AlMo2(BO3)3 (space group P-3)
functional: r2SCAN+DMFT at 600 K, paramagnetic
largest equal-time local moment ⟨m_z²⟩^(1/2) from dynamical mean-field theory (DMFT): 3.02 μB
maximum persistent local moment μ_loc (one Cartesian component, paramagnetic DMFT): 2.89 μB
E_g (DMFT, paramagnetic): 2.5 eV

ScCoBi7 (space group P63/mmc)
functional: r2SCAN+rVV10
remark: the magnetic order is undecided
magnetic moment: 0.00 μB/atom

ammonium trifluorocuprate(II) (space group Fdd2), (100) facet
functional: r2SCAN+rVV10
specific surface energy: 0.43 J m⁻²

PtVSbS6 (space group P2/c)
functional: r2SCAN+rVV10
magnetic moment: 0.00 μB/atom

Li5Fe4Co2As6 (space group Cmm2), double counting: fixed, bands: pbesol, kelvin: 600
functional: PBEsol+DMFT at 600 K with a fixed double counting
magnetic-ion character at the poorer band edge in DMFT, set to 0 if gapless or if a wide band determines the gap: 0.00 %

Fe3In2O6 (space group P-1), start: HSE06
functional: spin-polarised G0W0 from HSE06 (with r2SCAN+U's spin-orbit coupling added)
HSE06+G0W0 band gap with spin-orbit coupling: 1.73 eV
CBM spin splitting (G0W0+SOC, HSE06 starting point): 0.00 eV
E(lowest empty d) − E_CBM (G₀W₀/HSE06 + SOC): 2.71 eV

Ti5B8N (space group R-3m)
functional: r2SCAN meta-GGA
shear modulus μ: 231 GPa
Young's modulus E: 536 GPa

La2GeS (space group P4/mmm)
functional: r2SCAN+rVV10
mass density: 5.69 g/cc
energy above the convex hull of competing phases: 5 meV atom⁻¹
cohesive energy: 5.65 eV atom⁻¹
DOS at E_F: 0.23 per eV per atom

K2NiF4-type dicalcium germanate (space group I4/mmm)
functional: r2SCAN meta-GGA
E_form: -2.70 eV atom⁻¹

Mn4Ir3Al4 (space group P4/mmm), (001) facet
functional: r2SCAN meta-GGA
E_vac − E_F: 4.02 eV

Cu3VS3 (space group Cmm2)
functional: r2SCAN+rVV10
volume per atom: 17.6 Å3/atom

BaFeTe3 (space group P-1)
functional: r2SCAN meta-GGA
calculated bandgap: 0.40 eV